When Bi2S3 [C2/m] is calculated with DD-r2SCANH with spin-orbit coupling, the offset of the lowest direct gap above the band gap computed with DD-r²SCANH is 0.05 eV.

When LiAsP₂S₆ [R3] is calculated with DD-r2SCANH with spin-orbit coupling, the offset of the lowest direct gap above the band gap computed with DD-r²SCANH is 0.46 eV.

When Na₂BiAsS₄ [P1] is calculated with DD-r2SCANH with spin-orbit coupling, the offset of the lowest direct gap above the band gap computed with DD-r²SCANH is 0.04 eV.

When aluminum arsenate (AlAsO₄) [I4̄] is calculated with DD-r2SCANH with spin-orbit coupling, the offset of the lowest direct gap above the band gap computed with DD-r²SCANH is 0.00 eV.

We ran DD-r2SCANH with spin-orbit coupling on Mg₅Sn₃(CN₂)₂N₆ [R3̄m] and found that its offset of the lowest direct gap above the band gap computed with DD-r²SCANH is 0.03 eV.

When LiMgAlF₆ [P4₂nm] is calculated with DD-r2SCANH, the offset of the lowest direct gap above the band gap computed with DD-r²SCANH is 0.00 eV.

We ran DD-r2SCANH with spin-orbit coupling on Sr4Ti3Nb2O15 [R-3m] and found that its offset of the lowest direct gap above the band gap computed with DD-r²SCANH is 0.07 eV.

When ordered K₀.₅Na₀.₅Cu₃S₂ [R3̄m] is calculated with DD-r2SCANH with spin-orbit coupling, the offset of the lowest direct gap above the band gap computed with DD-r²SCANH is 0.00 eV.

When Na₃BiSe₃ [R3c] is calculated with DD-r2SCANH with spin-orbit coupling, the offset of the lowest direct gap above the band gap computed with DD-r²SCANH is 0.10 eV.

When Cs3AuSi4 [Pmmn] is calculated with DD-r2SCANH with spin-orbit coupling, the offset of the lowest direct gap above the band gap computed with DD-r²SCANH is 0.13 eV.

When CaV₄O₁₁ [C2/m] is calculated with DD-r2SCANH, the offset of the lowest direct gap above the band gap computed with DD-r²SCANH is 0.00 eV.

We ran DD-r2SCANH with spin-orbit coupling on Ag₄CuI₅ [P4/n] and found that its offset of the lowest direct gap above the band gap computed with DD-r²SCANH is 0.00 eV.

When ordered Sr₀.₇₅Ca₀.₂₅O [Pm3̄m] is calculated with DD-r2SCANH with spin-orbit coupling, the offset of the lowest direct gap above the band gap computed with DD-r²SCANH is 0.00 eV.

When sulvanite-type copper tantalum telluride is calculated with DD-r2SCANH with spin-orbit coupling, the offset of the lowest direct gap above the band gap computed with DD-r²SCANH is 0.63 eV.

When Zn₂InPSe₂ [Imm2] is calculated with DD-r2SCANH with spin-orbit coupling, the offset of the lowest direct gap above the band gap computed with DD-r²SCANH is 0.00 eV.

We ran DD-r2SCANH with spin-orbit coupling on chalcopyrite ZnGeAs2 [I-42d] and found that its offset of the lowest direct gap above the band gap computed with DD-r²SCANH is 0.00 eV.